| Crystal | Space group | Case | Method | Remark | Energy of substitution [eV] |
|---|---|---|---|---|---|
| Al4CoNi2Ti | P4/mmm | Hf atom occupying a Ti lattice site, 1 in 4 | r²SCAN | - | 0.47 |
| Cd4Hg3S5Se2 | Cm | Cl atom occupying a Se lattice site (next to 3 Cd and 1 Hg), 1 in 6 | HSE06 | - | 0.11 |
| C3HfSi2 | Imm2 | La atom occupying a Hf lattice site, 1 in 9 | MS-B86bl | doubtful: it includes the strain energy of another functional's geometry | 2.59 |
| HfSiW | Pnma | Co atom occupying a Si lattice site, 1 in 8 | r2SCAN+rVV10 | doubtful: it includes the strain energy of another functional's geometry | 2.09 |
| F7SnY | P2_1 | La atom occupying an Y lattice site, 1 in 4 | HSE06 | - | 0.11 |
| As4Ni4Ti3 | I-42m | Ge atom occupying an As lattice site (site 2 of 2), 1 in 12 | TM | doubtful: it includes the strain energy of another functional's geometry | 0.90 |
| K2SrSnCl6 | R3 | Na substituting for K (site 2 of 2), 1 in 6 | AM05 | doubtful: it includes the strain energy of another functional's geometry | 0.57 |
| BNi2 | I4/mcm | S atom occupying a B lattice site, 1 in 8 | MACE-MPA-0 (machine-learned potential) | - | 1.55 |
| CuGa3Pd4Y2 | C222 | Ni atom occupying a Pd lattice site (site 2 of 3), 1 in 12 | MACE-MPA-0 (machine-learned potential) | - | 0.62 |
| Cd3ZnS3Te | P1 | Sb substituting for Cd (site 2 of 6), 1 in 12 | r²SCAN | - | 2.46 |
| Mg5P8 | C2/m | Sc atom occupying a Mg lattice site (site 3 of 3), 1 in 10 | PBEsol | - | -1.17 |
| Ni4Si4Ti3 | C2/m | Mn atom occupying a Ti lattice site (6-fold site), 1 in 9 | r²SCAN | - | 1.52 |
| Ag2InMg8 | Imm2 | Sn atom occupying an In lattice site, 1 in 4 | HSE06 | - | -0.11 |
| AlCoMn2 | F-43m | Au atom occupying an Al lattice site, 1 in 8 | r²SCAN | doubtful | 1.26 |
| W | Im-3m | Ta substituting for W, 1 in 32 | r²SCAN | - | -0.55 |
| Ga3LaZn | I4mm | Al atom occupying a Ga lattice site (5-fold site), 1 in 15 | PET-OMat-S (machine-learned potential) | - | 0.20 |